wurtzite lithium bromide (space group P6_3mc), type: rock salt
functional: derived from the RPA on a second structure type (on r2SCAN's orbitals)
unsigned energy difference vs. the rock salt polymorph (RPA): 4 meV/atom

La3MoO6 (space group P-1)
functional: r²SCAN
mean atomic volume: 16.9 Å3/atom

O8Ti3W (space group C2/m)
functional: r2SCAN+rVV10
formation enthalpy: -3.07 eV/atom

GaGeMn6 (space group I-4m2)
functional: PBEsol
ρ_calc: 8.24 g/cm³
decomposition energy (negative if stable): 92 meV/atom
Fermi-level density of states: 0.76 per eV per atom